r2SCAN gives S at the C position next to S at the C position in 4H-SiC an E_b (positive if bound) for S_C^+ + S_C^2+ -> (S_C-S_C)^3+ of -0.90 eV, an E_b (positive if bound) for S_C^+ + S_C^+ -> (S_C-S_C)^2+ of -0.31 eV, an E_b (positive if bound) for S_C^0 + S_C^+ -> (S_C-S_C)^+ of 0.01 eV and an E_b (positive if bound) for S_C^0 + S_C^0 -> (S_C-S_C)^0 of 0.06 eV.

r2SCAN with HSE06 band edges predicts that a Zr vacancy defect in cubic ZrBaO3 (in the growth that favours it most) has a formation energy for E_F in the middle of the band gap of 2.31 eV.

r2SCAN with HSE06 band edges predicts that Cr on Al's site in Al4GeO8 in C2/m (site 4i at 0.46 0 0.29) has a full width at half maximum of the emission band at 300 K for electron capture at charge +1 of 0.86 eV.

r2SCAN with HSE06 band edges gives a P vacancy defect in Zn2GeSiP4 in #82 a (+/0) charge transition level above the VBM of 0.72 eV, a (+/0) charge transition level below the CBM of 1.17 eV, a (0/−) charge transition level above the VBM of 1.20 eV and a (0/−) charge transition level below the CBM of 0.68 eV.

r2SCAN+rVV10 gives the Ca2BaSb2 (10-11) surface in #164 (top layer Ca, then Sb) a direction-averaged surface stress (tensile positive) of 0.5 N/m.

r2SCAN gives FeCu4Ge2S7 in #5 a formation energy of -0.45 eV/atom.

r2SCAN predicts that the chalcopyrite SnBeAs2 (001) surface (top layer half a plane of As, then BeSn, from the bulk band edges) has a conduction band minimum below the vacuum level of 4.23 eV.

HSE06 gives Si at the Ga position next to Hf at the Ga position in beta-Ga2O3 (remark: shallow levels aren't counted) an only thermodynamically stable charge state of 2 e.

r2SCAN with HSE06 band edges gives interstitial H in Li2W2O7 in P-1 a number of unpaired electrons (q = +1) of 0.00, a number of unpaired electrons (q = 0) of 1 and a number of unpaired electrons (q = -1) of 0.00.

r2SCAN+rVV10 predicts that the Cd2Ge2As3P (11-1) surface in #5 (top layer As, then Ge, from the bulk band edges) has an IP of 5.10 eV.

r2SCAN+rVV10 with HSE06 band edges predicts that Ni at the Zn position in In2ZnTeSe3 in #1 has a number of unpaired electrons (q = +1) of 3, a number of unpaired electrons (q = 0) of 2 and a number of unpaired electrons (q = -1) of 1.

r2SCAN+rVV10 with HSE06 band edges predicts that interstitial H in ZnAs2O4 in P21/c (in the growth that favours it most) (remark: further charges may be stable) has a formation energy in the +1 charge state with the Fermi level at the valence band maximum of -1.42 eV, a formation energy in the 0 charge state with the Fermi level at the valence band maximum of 1.98 eV and a formation energy in the -1 charge state with the Fermi level at the valence band maximum of 5.25 eV.

r2SCAN+rVV10 with HSE06 band edges predicts that Er on Au's site in K5AuP2 in P63/mmc has a N_unpaired (excluding 4f, q = +1) of 1 and a N_unpaired (excluding 4f, q = 0) of 0.00.

HSE06 predicts that the (010) surface of C10H18Cu2N4O10 in P-1 (ending in half a plane of H over O, 2 H, half a plane of H and NO, from the bulk band edges) has a conduction band minimum below the vacuum level of 2.13 eV.

DD-RSH-CAM predicts that F on O's site in Bi10O12(SeO4)3 in C2 (site 4c at 0.22 0.28 0.31) has a (+/−) charge transition level above the VBM of 2.76 eV and a (+/−) charge transition level below the CBM of 2.06 eV.

r2SCAN predicts that the RhCaSr3O6 (10-11) surface in #167 (top layer O, then SrCa, from the bulk band edges) has an IP of 2.99 eV.

r2SCAN gives the RhBiS (110) surface in #198 (top layer S, then Rh) an out-of-plane displacement of outer sulfur atoms (positive away from the slab centre) of -0.24 Å.

r2SCAN with HSE06 band edges predicts that an O vacancy defect in Zr3Ca2O8 in #12 (site 4i at 0.4 0 0.57) (remark: further charges may be stable) has a (2+/+) charge transition level above the VBM of 3.48 eV, a (2+/+) charge transition level below the CBM of 1.91 eV, a (+/0) charge transition level above the VBM of 4.45 eV and a (+/0) charge transition level below the CBM of 0.95 eV.

HSE06 predicts that an O vacancy defect next to Ga at the Al position in corundum (Al2O3) has an E_b (positive if bound) for Ga_Al^0 + Vac_O^2+ -> (Ga_Al-Vac_O)^2+ of 0.23 eV, an E_b (positive if bound) for Ga_Al^0 + Vac_O^0 -> (Ga_Al-Vac_O)^0 of 1.29 eV and an E_b (positive if bound) for Ga_Al^- + Vac_O^0 -> (Ga_Al-Vac_O)^- of 1.92 eV.

r2SCAN with HSE06 band edges predicts that interstitial H in KC3O4N3 in #12 has a number of unpaired electrons (q = +1) of 0.00 and a number of unpaired electrons (q = 0) of 1.

r2SCAN gives the InZr2N (0001) surface in #166 (top layer Zr, then N and, on the other side, top layer In, then Zr) a surface energy averaged over both terminations of 1.72 J m⁻² and a mean surface stress (f_xx + f_yy)/2 (tension positive) of 1.3 N/m.

r2SCAN gives the Ga2CaAs2O7 (10-14) surface in #155 (top layer O, then Ga, O and O) a surface energy σ of 0.77 J m⁻².

r2SCAN gives the (1-10) surface of Mn4GaAl in P-1 (ending in 2 Mn over 2 Mn) an electron work function of 3.97 eV.

HSE06 predicts that interstitial N (N_i) diffusion in zinc-blende CdTe (singly positive, unpaired electrons: 2) (remark: this method missed its lab check) has a ΔE_m for three-dimensional migration of 0.91 eV.

HSE06 predicts that In at the Cd position in ZnCd2Se2S in #36 has a (+/0) charge transition level above the VBM of 2.00 eV and a (+/0) charge transition level below the CBM of 0.02 eV.

r2SCAN+rVV10 predicts that the (001) surface of AgCd2InS4 in I-42m (ending in half a plane of Cd over 2 S, from the bulk band edges) has a conduction band minimum below the vacuum level of 4.48 eV.

HSE06 predicts that substitutional O next to substitutional Be in diamond (C) has a defect magnetic moment μ in the q = +1 state of 1 μB, a defect magnetic moment μ in the q = 0 state of 0 μB, a defect magnetic moment μ in the q = -1 state of 1 μB and a defect magnetic moment μ in the q = -2 state of 0 μB.

HSE06 predicts that In at the Hf position next to C at the O position in monoclinic HfO2 has a metastable (4+/3+) charge transition level above the VBM of 1.71 eV, a metastable (4+/3+) charge transition level below the CBM of 3.98 eV, a metastable (+/0) charge transition level above the VBM of 3.09 eV, a metastable (+/0) charge transition level below the CBM of 2.60 eV, a metastable (0/−) charge transition level above the VBM of 3.41 eV and a metastable (0/−) charge transition level below the CBM of 2.27 eV.

r2SCAN+rVV10 on a learned potential's paths predicts that Te vacancy hopping in trigonal GeSb2Te4 (ion charge: -2, path: the easiest) has a migration energy ΔE_m of 1.14 eV.

PBE0 gives La on Zr's site next to Si on Zr's site in monoclinic ZrO2 in P21/c an E_b (positive if bound) for La_Zr^- + Si_Zr^+ -> (La_Zr-Si_Zr)^0 of 1.08 eV and an E_b (positive if bound) for La_Zr^- + Si_Zr^0 -> (La_Zr-Si_Zr)^- of 0.70 eV.

r2SCAN predicts that the (011) surface of Ag(AsF6)F in Pnma (ending in F over F) has a direction-averaged surface stress (tensile positive) of 0.2 N/m.

r2SCAN with HSE06 band edges predicts that a P vacancy defect in Ga4CdP4S in #160 (site 3a at 0 0 0.05, in the growth that favours it most) (remark: further charges may be stable) has a formation energy for E_F in the middle of the band gap of 2.33 eV.